Simulation summary

hydroxylated α-Al$_{2}$O$_{3}$(0001) (15.3 bridging OH nm⁻²), reaction O-H* + O-Ga(OH)2* → (O)2Ga(OH)* + H2O (condensation; following O-H* + GaMe3 → O-GaMe2* + CH4 and then O-GaMe2* + H2O → O-GaMe(OH)* + CH4 and then O-GaMe(OH)* + H2O → O-Ga(OH)2* + CH4; the grafted Ga is bonded to one O and one OH of the surface), cell area 1.37 nm² / HSE06-D3(BJ)//r2SCAN+rVV10 / calculated gap of the thin slab with its surface states (before the step): 5.60 eV / highest occupied level of the slab (before the step, relative to vacuum): -6.51 eV / lowest unoccupied level of the slab (before the step, relative to vacuum): -0.91 eV / calculated gap of the thin slab with its surface states (at the transition state): 5.95 eV / calculated gap of the thin slab with its surface states (after the step, with any gaseous product gone): 5.77 eV / highest occupied level of the slab (after the step, with any gaseous product gone, relative to vacuum): -6.81 eV
Ge(110):H (1 H per top Ge), etch step (*Ge)(*GeH)2Ge(CH3) + HF(g) → (*Ge)(*GeH)GeF(CH3) + *GeH2 (HF breaking the Ge-Ge chain bond), cell area 1.36 nm² / HSE06-D3(BJ)//r2SCAN+rVV10 (remark: its k-points omit Γ, so the gap may be too wide) / calculated gap of the thin slab with its surface states (before the step): 2.47 eV / highest occupied level of the slab (before the step, relative to vacuum): -5.03 eV / lowest unoccupied level of the slab (before the step, relative to vacuum): -2.57 eV / calculated gap of the thin slab with its surface states (at the transition state): 2.31 eV / calculated gap of the thin slab with its surface states (with the products adsorbed): 2.42 eV
β-Si$_{3}$N$_{4}$(0001) terminated with 6.0 NH$_{2}$ and 6.0 NH groups per nm², reaction NH2* + aniline → NHPh* + NH3 (surface group's replacement), cell area 1.50 nm² / HSE06-D3(BJ)//r2SCAN+rVV10 / calculated gap of the thin slab with its surface states (before the step): 4.14 eV / highest occupied level of the slab (before the step, relative to vacuum): -4.87 eV / lowest unoccupied level of the slab (before the step, relative to vacuum): -0.73 eV / calculated gap of the thin slab with its surface states (after the step, with any gaseous product gone): 4.25 eV / highest occupied level of the slab (after the step, with any gaseous product gone, relative to vacuum): -5.12 eV / lowest unoccupied level of the slab (after the step, with any gaseous product gone, relative to vacuum): -0.87 eV
H-terminated Si(100)-(2×1) (one H per dimer atom), etch step H(g) → H (on the site's neighbour Si), with the surface's Si-Si parted (the first reaction of H• near the Si-Si back bond of (*Si)2(*SiH)SiH; biaxially strained by -2%), cell area 1.14 nm² / HSE06-D3(BJ)//r2SCAN+rVV10 (remark: its k-points omit Γ, so the gap may be too wide) / calculated gap of the thin slab with its surface states (before the step): 2.11 eV / highest occupied level of the slab (before the step, relative to vacuum): -5.29 eV / lowest unoccupied level of the slab (before the step, relative to vacuum): -3.18 eV / calculated gap of the thin slab with its surface states (with the products adsorbed): 1.02 eV
α-cristobalite SiO2(101) with 4.9 NH2 per nm², etch step (*O)3Si(NH2) + HF(g) + HF(g) → (*O)2SiF(NH2) + *OH + HF(g) (HF breaking the Si-O back bond, with a second HF as the proton's relay), 1.63 nm² cell / r2SCAN+rVV10 (remark: the surface is metastable, as it has a lower form) / calculated gap of the thin slab with its surface states (before the step): 5.43 eV / calculated gap of the thin slab with its surface states (after the step, with any gaseous product gone): 5.30 eV
Si$_{0.5}$Ge$_{0.5}$(100) surface with OH on the Si atom and H on the Ge atom of every dimer, on alternating sides of the dimer row, etch step (*GeH)(*Si)2Si(OH) + HCl(g) → (*GeH)(*Si)2SiCl + H2O(g) (HCl replacing OH), reactant geometry at Si: r(Si–O) = 1.66, r(Si–Si) = 2.35 and 2.36, r(Si–Ge) = 2.47 Å, scissile bond 1.66 Å, A$_{cell}$ = 1.22 nm² / HSE06-D3(BJ)//r2SCAN+rVV10 (remark: its k-points omit Γ, so the gap may be too wide; one random arrangement of the alloy) / calculated gap of the thin slab with its surface states (before the step): 1.89 eV / highest occupied level of the slab (before the step, relative to vacuum): -4.99 eV / lowest unoccupied level of the slab (before the step, relative to vacuum): -3.10 eV / calculated gap of the thin slab with its surface states (at the transition state): 1.88 eV / calculated gap of the thin slab with its surface states (after the step, with any gaseous product gone): 1.91 eV / highest occupied level of the slab (after the step, with any gaseous product gone, relative to vacuum): -5.19 eV